Formula & Space group & Method & Result \\
\hline
Ca2C2I & P-1 & r2SCAN & resistivity times mean free path along worst axis 264 ×10⁻¹⁶ Ω m² \\
NiMnSi & Pnma & r2SCAN & formation energy -0.53 eV/atom \\
Pd$_2$Ba$_5$Na & Immm & r2SCAN & volume 44.8 Å³/atom \\
PbPdLi & P6$_3$/mmc & r2SCAN & states at the Fermi level 0.33 per eV per atom \\
Pd$_4$Zr$_2$HfAs$_4$ & Pm & r2SCAN & formation energy -0.90 eV/atom \\
Mg4TiNb3N8 & R-3m & r2SCAN & resistivity times mean free path along worst axis 36.5 ×10⁻¹⁶ Ω m² \\
Zn$_2$Ba & C2/c & r2SCAN & electrons per atom (filled shells, Ba 5p) 6.0; band centre from the Fermi level (filled shells, Ba 5p) -14.00 eV; electrons per atom (filled shells, Zn 3d) 10; band centre from the Fermi level (filled shells, Zn 3d) -7.28 eV \\
Pt$_5$PdSc$_6$ & Cmmm & r2SCAN & nearest neighbours (Sc–Pt) 2.80 Å; nearest neighbours (Sc–Pd) 2.85 Å \\
MgCoSnF6 & P312 & r2SCAN+U & electron density of states mass 38 m_e; effective density of conduction states at 300 K 5.9e+21 per cm³; distance to the next conduction band of its spin 0.62 eV; hole mass 1.9 m_e; hole density of states mass 2.8 m_e; effective density of valence states at 300 K 1.2e+20 per cm³ \\
InNi$_2$Tm$_4$Ge$_4$ & C2/m & r2SCAN & plasma frequency 2.53 eV; rms Fermi velocity 4.14 ×10⁵ m/s; resistivity times mean free path 33.7 ×10⁻¹⁶ Ω m²; lowest plasma frequency 2.12 eV; highest plasma frequency 2.92 eV; resistivity times mean free path along best axis 26.4 ×10⁻¹⁶ Ω m² \\
vanadium monoboride (VB) & I4$_1$/amd & r2SCAN & mean Bader charge (V) 1.08 e; mean Bader charge (B) -1.08 e \\
MoNaFr$_2$I$_6$ & Fm$\bar{3}$m & r2SCAN+U+rVV10 & electrons per atom (filled shells, Mo 4d) 4.8; band centre from the valence band top (filled shells, Mo 4d) -2.71 eV; electrons per atom (filled shells, I 5p) 5.5; band centre from the valence band top (filled shells, I 5p) -1.38 eV \\
IrCoMn$_6$ & Amm2 & r2SCAN & states at the Fermi level per eV per atom of its element (Mn 3d) 0.32; states at the Fermi level per eV per atom of its element (Co 3d) 0.27; states at the Fermi level per eV per atom of its element (Ir 5d) 0.23 \\
TiCoSr$_2$O$_6$ & P4/mmm & r2SCAN+U & field gradient Vzz (Sr) -1.03 ×10²¹ V/m²; field gradient's asymmetry (Sr) 0.00; quadrupole coupling size (Sr) 7.62 MHz; highest NQR line (Sr) 1.27 MHz; field gradient Vzz (Co) 14.0 ×10²¹ V/m²; field gradient's asymmetry (Co) 0.00 \\
C$_8$H$_{20}$AlN$_3$ & P$\bar{1}$ & r2SCAN+rVV10 & hole mass (at 9° from a) 4.6 m_e; hole mass (at 20° from [10−1]) 10 m_e; hole mass (at 16° from the normal to the ac plane) 24 m_e \\
RhAcSr$_3$O$_6$ & R$\bar{3}$c & r2SCAN & distance to the next valence band 0.03 eV \\
InAg$_2$Y & P6$_3$/mmc & r2SCAN & mean Bader charge (Y) 1.72 e; mean Bader charge (Ag) -0.83 e; mean Bader charge (In) -0.05 e \\
Zn$_4$AuPd$_3$ & P4/mmm & r2SCAN & interband ε2 (0.5 eV) 94; interband ε2 (0.75 eV) 38; interband ε2 (1 eV) 20; interband ε2 (1.25 eV) 9.5; interband ε2 (1.5 eV) 7.5; interband ε2 (2 eV) 5.9 \\
Nb2TeSe3 & P3m1 & r2SCAN+rVV10 & net magnetic moment 0.29 μB/atom \\
Cu$_3$Se$_8$ & R$\bar{3}$ & r2SCAN & resistivity times mean free path along worst axis 16.0 ×10⁻¹⁶ Ω m² \\
Pt$_4$Y$_3$Si$_4$ & Immm & r2SCAN & theoretical band gap with spin-orbit coupling 0.00 eV \\
SnY$_6$Sb$_2$Te$_3$ & C2/m & r2SCAN+rVV10 & plasma frequency 3.84 eV; rms Fermi velocity 7.50 ×10⁵ m/s; resistivity times mean free path 25.5 ×10⁻¹⁶ Ω m²; lowest plasma frequency 3.67 eV; highest plasma frequency 3.95 eV; resistivity times mean free path along best axis 24.2 ×10⁻¹⁶ Ω m² \\
SnAu$_2$Pd$_5$ & I4/mmm & r2SCAN & interband ε2 (3 eV) 10; interband ε2 (5 eV) 5.4 \\
Rh$_4$Sr$_2$Sb$_3$ & Cmce & r2SCAN & states at the Fermi level per eV per atom of its element (Sr 4d) 0.30; states at the Fermi level per eV per atom of its element (Rh 4d) 0.75; states at the Fermi level per eV per atom of its element (Sb 5s) 0.093; states at the Fermi level per eV per atom of its element (Sb 5p) 0.42 \\